Computed values

* rhombohedral C60 polymer (C) [R-3m]: r²SCAN+rVV10 phonon MFP at 50% of cumulative κL at 300 K from the Boltzmann transport equation with r2SCAN 824.1 nm, r2SCAN-BTE orientationally averaged lattice thermal conductivity at 300 K in the isotopically pure limit 145.66 W/m·K, 4ph scattering rate Γ_4ph normalised by the total rate for heat-carrying modes at 300 K (BTE with r2SCAN force constants) 1.0 %